Computed values

When Zn4InGaO7 (P63/mmc) is calculated with r2SCAN, the electron density of states mass is 0.23 m_e, the effective density of conduction states at 300 K is 2.7e+18 per cm³, the distance to the next conduction band is 0.14 eV, the hole mass is 2.4 m_e, the hole density of states mass is 4.6 m_e and the effective density of valence states at 300 K is 2.5e+20 per cm³.

When GaTeSe2 (Pm, #6) is calculated with r2SCAN+rVV10, the electron density of states mass is 0.43 m_e, the effective density of conduction states at 300 K is 7.2e+18 per cm³, the distance to the next conduction band is 0.31 eV, the hole mass is 1.1 m_e, the hole density of states mass is 2.9 m_e and the effective density of valence states at 300 K is 1.2e+20 per cm³.

When MgTiSn(PO4)3 (R3c) is calculated with r2SCAN+U, the electron density of states mass is 0.54 m_e, the effective density of conduction states at 300 K is 9.9e+18 per cm³, the distance to the next conduction band of its spin is 0.32 eV, the distance to the conduction bottom of the other spin is 0.00 eV, the hole mass is 47 m_e and the hole density of states mass is 12 m_e.

We ran r2SCAN+U+rVV10 on MgNiBr4 (R-3m, #166) and found that its electron density of states mass is 7.2 m_e, its effective density of conduction states at 300 K is 4.8e+20 per cm³, its distance to the next conduction band of its spin is 0.06 eV, its distance to the conduction bottom of the other spin is 2.25 eV, its hole mass is 2.4 m_e and its hole density of states mass is 4.9 m_e.

When HgGa2Se2S2 (C2, #5) is calculated with r2SCAN+rVV10, the electron density of states mass is 0.18 m_e, the effective density of conduction states at 300 K is 2e+18 per cm³, the distance to the next conduction band is 1.61 eV, the hole mass is 0.63 m_e, the hole density of states mass is 0.66 m_e and the effective density of valence states at 300 K is 1.3e+19 per cm³.

We ran r2SCAN on LiAlGe (F-43m) and found that its electron density of states mass is 0.62 m_e, its effective density of conduction states at 300 K is 1.2e+19 per cm³, its distance to the next conduction band is 1.06 eV, its hole mass is 0.23 m_e, its hole density of states mass is 1.0 m_e and its effective density of valence states at 300 K is 2.6e+19 per cm³.

When Rb2VIBr5 (Imm2, #44) is calculated with r2SCAN+U+rVV10, the electron density of states mass is 1.1 m_e, the effective density of conduction states at 300 K is 3e+19 per cm³, the distance to the next conduction band of its spin is 0.22 eV, the distance to the conduction bottom of the other spin is 1.00 eV, the hole mass is 1.2 m_e and the hole density of states mass is 1.5 m_e.

When Tl2CaBr8 (C2/m, #12) is calculated with r2SCAN+rVV10, the electron density of states mass is 0.43 m_e, the effective density of conduction states at 300 K is 7.1e+18 per cm³, the distance to the next conduction band is 0.42 eV, the hole mass is 1.9 m_e, the hole density of states mass is 3.5 m_e and the effective density of valence states at 300 K is 1.6e+20 per cm³.

When trititanium pentoxide (P2/c, #13) is calculated with r2SCAN+U, the electron density of states mass is 6.2 m_e, the effective density of conduction states at 300 K is 3.9e+20 per cm³, the distance to the next conduction band of its spin is 0.06 eV, the hole mass is 8.1 m_e, the hole density of states mass is 9.4 m_e and the effective density of valence states at 300 K is 7.2e+20 per cm³.

When Cs2RuTe3O12 (R-3m) is calculated with r2SCAN, the electron density of states mass is 6.7 m_e, the effective density of conduction states at 300 K is 4.4e+20 per cm³, the distance to the next conduction band of its spin is 0.03 eV, the hole mass is 8.2 m_e, the hole density of states mass is 11 m_e and the effective density of valence states at 300 K is 8.6e+20 per cm³.

We ran r2SCAN+rVV10 on ZnIn4P4S (R3m) and found that its electron density of states mass is 0.11 m_e, its effective density of conduction states at 300 K is 8.6e+17 per cm³, its distance to the next conduction band is 0.60 eV, its hole mass is 0.70 m_e, its hole density of states mass is 1.5 m_e and its effective density of valence states at 300 K is 4.7e+19 per cm³.

We ran r2SCAN on RbNiPaS3 (Cmcm) and found that its electron density of states mass is 21 m_e, its effective density of conduction states at 300 K is 2.5e+21 per cm³, its distance to the next conduction band is 0.00 eV, its hole mass is 3.0 m_e, its hole density of states mass is 7.2 m_e and its effective density of valence states at 300 K is 4.8e+20 per cm³.